First-principles data

r2SCAN run on Pd3Cu (Imm2) finished: ⟨q_Bader⟩(Pd) = -0.09 e, ⟨q_Bader⟩(Cu) = 0.28 e